With TASK, we obtain for N substituting for the Si atom at a dangling-bond site (three Si back bonds) near the HfO$_2$/Si(001) interface (0.6 Å inside the Si from interface 1, where its top (001) surface meets HfO$_2$) (remark: one site in one model; shallow levels aren't counted) a stable charge state throughout the Si band gap of 0.00 e.
Calculations on a dangling bond on twofold Si-coordinated N with H added near the Si$_3$N$_4$/Si(001) interface (0.4 angstroms inside the Si$_3$N$_4$ (amorphous) from interface 1) with hybrid DFT (HSE06) (remark: one site in one model; shallow levels aren't counted; a lower structure may be missing) yield a stable charge state throughout the Si band gap of 0.00 e.